Calculated properties

ωB97M-V/C-PCM//B3LYP-D4 gives the aqueous cleavage of the Si-As bond of SiH2(OH)-AsH2 (a cluster model of arsenic-doped silicon) by water (helped by NH3) (3 further explicit waters, etchant at 1 mol/L, associative path) (remark: this method missed its lab check; the change with temperature is unreliable) a log10 of the Eyring rate constant per bond (s⁻¹) at 80 °C and 1 M etchant of 3.3.
rev-vdW-DF2//r²SCAN+rVV10 gives the reaction H2S(g) → S(surface) + H2(g) on originally adsorbate-free Si(100) with buckled dimer rows in p(2×2) order, with 10.2 S nm⁻² added by adsorption (1.18 nm² surface cell) (remark: r2SCAN+rVV10 missed its lab check on metals; a rebuilt layer, which a real surface needn't reach) an average reaction energy from zero to this coverage of -1.40 eV.
DD-r²SCAN predicts that B on Si's site in Si2N2O (space group Cmc21) (net spin 1 μB at charge 0 and 0 μB at charge -1) (remark: such values missed their lab check) has an emission linewidth at 0 K for electron capture by the 0 charge state of 0.78 eV.
PBEsol ΔSCF on r²SCAN+rVV10 geometries predicts that a Br atom (in Br3Ti; bonded to Ti) of reacted TiBr4 (split into Br3Ti (on O and Ru) and Br (on Ru)) on 0.25 ML O(hcp)/Ru(0001)-(2×2) (at a coverage of 0.99/nm²) (remark: its lab check passed, but had no case like this; other products may be lower) has a Br 3d5/2 binding energy (referenced to the Fermi level, calibrated to one measured line) of 68.30 eV.
RPBE//rev-vdW-DF2 predicts that Cl* adlayer on Al/Cu-terminated θ-CuAl2(101) (surface cell area 1.41 nm²) (remark: not checked against measurements; the surface itself rearranges; at best metastable in rev-vdW-DF2; lies above a mixture of thinner and denser layers in rev-vdW-DF2; may be far too high, as forms that rebuild the surface were set aside) has a mean reaction energy per adsorbate for forming the adlayer from Cl2(g), at 10.7 nm⁻² of -1.51 eV.
rev-vdW-DF2//r²SCAN+rVV10 predicts that the etch step (*Ge)2(*GeH)Ge(OH) + HF(g) → (*Ge)2GeF(OH) + *GeH2 (HF breaking the Ge-Ge dimer bond) on dimerized Ge(100)-(2×1) with one OH at the same end of every dimer in the row and one H at the opposite end (the Ge whose 2.51 Å bond is severed, initially bonded to O (1.80 Å) and Ge (2.44, 2.45, 2.51 Å), simulation cell of 1.28 nm²) (remark: not checked against measurements) has an adsorption energy E_ads before reaction (negative = exothermic) of -0.79 eV and an energy of reaction (infinitely separated reactants to product) of -0.46 eV.
r²SCAN-D4/SMD//B3LYP-D4 predicts that the aqueous cleavage of the Si-Si bond of SiH2-SiH2 in the ring SiH2(SiH2)5 (a cluster model of amorphous silicon) by HF (plus 3 explicit H2O, etchant conc. 1 M, proceeding associatively) (remark: this method missed its lab check; in ωB97M-V/SMD it lies below a neighboring minimum, so is no barrier from that side) has a Gibbs free energy of the first transition state (Si-F bond formation and 2 H transfers) relative to the separated reactants at 25 °C of 75.9 kJ mol⁻¹.
DFT-r2SCAN predicts that an In atom (with a share of the trapped electrons; neighbours O at 2.10, 2.10 and 2.19 Å; nearest metal Ga at 2.67 Å; 1.67 Å from the defect) at an O vacancy (charge 0; the missing O was bonded to 1 In and 2 Ga; nearest metals In at 1.7 Å, Ga at 1.8 Å, Ga at 2.8 Å, Ga at 3.1 Å and In at 3.3 Å) in amorphous In-Ga-O with In:Ga = 1:2 (remark: such values missed their lab check, which had only other elements; a learned potential made the glass; includes a lasting rearrangement of the glass) has a C_Q (e²qQ/h) of ¹¹⁵In of -336 MHz and a quadrupole asymmetry parameter η of 0.86.